WIr3Si4 (R3, no. 146) by r2SCAN meta-GGA → net magnetic moment μ 0.00 μB/atom
FeGeTe3 (Cmc21, no. 36) by r²SCAN+rVV10 → net magnetic moment μ 0.00 μB/atom
HfAlC (Pmma) by r2SCAN meta-GGA → net magnetic moment μ 0.00 μB/atom
Tl4In2Se5 (Pna21, no. 33) by HSE06+D3 → net magnetic moment μ 0.00 μB/atom
SnSiS3 (C2/m, no. 12) by rev-vdW-DF2 → net magnetic moment μ 0.00 μB/atom
K2Fe3O4 (Ibam, no. 72) by r²SCAN+U → net magnetic moment μ 0.00 μB/atom
Al3TiN4 (P-43m, no. 215) by r2SCAN meta-GGA → net magnetic moment μ 0.10 μB/atom
CuBS2 (R3m) by r2SCAN meta-GGA → net magnetic moment μ 0.00 μB/atom
CdIn4I4Br2 (P4/mnc, no. 128) by HSEsol → net magnetic moment μ 0.00 μB/atom
KBa2SrCrTiRu2O12 (R3m, no. 160) by r2SCAN meta-GGA → net magnetic moment μ 0.00 μB/atom
InNbF8 (I4/m, no. 87) by r²SCAN+rVV10 → net magnetic moment μ 0.00 μB/atom
ScNi2Si3 (I4/mmm, no. 139) by r2SCAN meta-GGA (remark: the magnetic order is undecided) → net magnetic moment μ 0.06 μB/atom
Cu3AlAs2 (P63/mmc, no. 194) by r²SCAN+rVV10 → net magnetic moment μ 0.00 μB/atom
W4CrCo6Si (R-3m, no. 166) by DFT (PBEsol) → net magnetic moment μ 0.00 μB/atom
AlSnN (Pmn21) by r²SCAN+rVV10 → net magnetic moment μ 0.00 μB/atom
Ni3SiO5 (R-3, no. 148) by r²SCAN+U → net magnetic moment μ 0.00 μB/atom